Calculations on GeW$_7$ (#200) (on the lattice of V7Ge) with HSE06 hybrid DFT yield a calculated energy band gap of 0.0 eV.
Calculations on AsIn$_7$N$_2$P$_4$ (#160) with MACE-MPA-0 (machine-learned potential) (remark: without LO-TO splitting) yield a highest Γ-point phonon frequency of 507 cm⁻¹.